Simulation summary

LAK gives TiTaGe$_{2}$Si$_{2}$ (No. 5) a density of states within about 0.2 eV of the Fermi level of 0.256 states/eV per atom.